Computed values

Crystal	Space group	Case	Theory	Result	expt.
orthorhombic Cu2LuMg	Amm2, no. 38	-	r²SCAN	density 7.421 g/cm³; mean distance to the nearest neighbour 2.624 Å; lattice constant a 4.006 Å; lattice constant b 3.592 Å; lattice constant c 10.15 Å; shortest distance from Cu to another atom 2.445 Å	-
rhombohedral VMn3Ag3S8	R-3m, no. 166	-	PBEsol	density 5.183 g/cm³; mean distance to the nearest neighbour 2.438 Å; lattice constant a 6.790 Å; lattice constant c 19.16 Å; mean distance from the S site to its first shell of neighbours 2.513 Å	-
TaCu5	C2/m	-	r²SCAN	density 10.87 g/cm³; mean distance to the nearest neighbour 2.533 Å; lattice constant a 8.791 Å; lattice constant b 2.656 Å; lattice constant c 7.120 Å; β of the conventional cell 113.6 °	-
orthorhombic Ga3PdLa2	Fmmm, no. 69	-	r²SCAN	density 6.989 g/cm³; mean distance to the nearest neighbour 2.764 Å; lattice constant a 8.277 Å; lattice constant b 8.865 Å; lattice constant c 15.37 Å; mean distance from the La site to its 12 nearest neighbours 3.294 Å	-
rhombohedral Bi2SrS4	R-3m, no. 166	R-3m configuration, 20% heteroatomic pairs	r2SCAN+D3(BJ)	density 5.777 g/cm³; mean distance to the nearest neighbour 2.793 Å; lattice constant a 4.141 Å; lattice constant c 73.63 Å	-
tetragonal Sn4PtNiFe2V4	I-4, no. 82	-	HSE06	density 8.734 g/cm³; mean distance to the nearest neighbour 2.461 Å; lattice constant a 5.845 Å; lattice constant c 11.62 Å; mean distance from the V site to its 10 nearest neighbours 2.764 Å	-
tetragonal Cd2Os2LaC	P4/mmm, no. 123	-	r²SCAN	density 11.62 g/cm³; mean distance to the nearest neighbour 2.454 Å; lattice constant a 4.170 Å; lattice constant c 6.217 Å; mean distance from the Cd site to its 5 nearest neighbours 2.723 Å	-
Si2H4O2SSe	Pc	-	r2SCAN+rVV10	density 2.404 g/cm³; mean distance to the nearest neighbour 1.592 Å; lattice constant a 5.597 Å; lattice constant b 6.159 Å; lattice constant c 8.531 Å; β of the conventional cell 107.4 °	-
orthorhombic Cu3NbTi2	Amm2, no. 38	-	PBEsol	density 7.397 g/cm³; mean distance to the nearest neighbour 2.609 Å; lattice constant a 4.438 Å; lattice constant b 2.705 Å; lattice constant c 14.19 Å; mean distance from the Cu site to its 12 nearest neighbours 2.686 Å	-
monoclinic Pt3Pd5W4	C2, no. 5	-	r²SCAN	density 17.07 g/cm³; mean distance to the nearest neighbour 2.720 Å; lattice constant a 9.199 Å; lattice constant b 8.253 Å; lattice constant c 4.818 Å; β of the conventional cell 99.75 °	-
tetragonal Co4NbGe6	I-42m, no. 121	-	r²SCAN	density 7.992 g/cm³; mean distance to the nearest neighbour 2.324 Å; lattice constant a 6.118 Å; lattice constant c 8.486 Å; mean distance from the Nb site to its 16 nearest neighbours 3.023 Å	-
monoclinic TaSi2	C2/m, no. 12	-	r²SCAN	density 8.052 g/cm³; mean distance to the nearest neighbour 2.584 Å; lattice constant a 9.381 Å; lattice constant b 2.799 Å; lattice constant c 8.223 Å; β of the conventional cell 115.0 °	TaSi2 (hexagonal, P6222): density 9.07 g/cm³ (X-ray density)